* cubic SrSnO3 in Pm-3m: PBE heat of formation -2.18 eV/atom
* barium zirconium selenide (BaZrSe₃) in No. 194: PET-OMat-S (machine-learned potential) volume per atom 29.0 Å^3/atom
* PtCo₂As₂ in No. 72: PBE heat of formation -0.09 eV/atom
* vanadium(II) bromide (VBr₂) in No. 164: r²SCAN (remark: not the ground state) maximum atom-resolved spin moment 2.573 μB
* CSi2 in C2/m, -2.4% biaxial strain in the (100) plane: MEAM (force field) volume per atom 12.8 Å^3/atom
* MnFeP₂ in No. 31, +2.25% shear strain between [001] and [100]: PBEsol DOS within ~0.2 eV of E_F 0.629 states/eV per atom, spin polarisation near the Fermi level -50.23 %, maximum atom-resolved spin moment 0.740 μB, strain energy 2.798 meV atom⁻¹, σ_shear 3.584 GPa
* CuInAsCl in No. 24, +2% biaxial strain in the (100) plane, other dimensions held: PBEsol mean nearest-neighbour (NN) spacing 2.434 Å, shortest Cu nearest-neighbour distance 2.339 Å, longest Cu–neighbour distance in the first coordination sphere 2.468 Å
* GeSi₂N₄ in No. 74, -0.8% biaxial strain in the (001) plane: PBE computed minimum direct band gap 1.879 eV
* ZrHfSi2 in Pmmn: PET-OMAD-S (machine-learned potential) volume per atom 17.5 Å^3/atom
* LiAgCuTe2 in C2/m: SevenNet-0 (machine-learned potential) (remark: doubtful: it relaxed to a cell whose proportions differ from the given one's by over 8%) heat of formation -0.18 eV/atom
* Zr2HfCN2 in P3m1: PET-OMAD-S (machine-learned potential) heat of formation -1.68 eV/atom
* Li₁₆TaNbP₈O in No. 146, +1.5% biaxial strain in the (0001) plane: PBE (remark: doubtful: the k-points may have missed a band edge, or a crossing of bands) computed band-gap energy 1.86 eV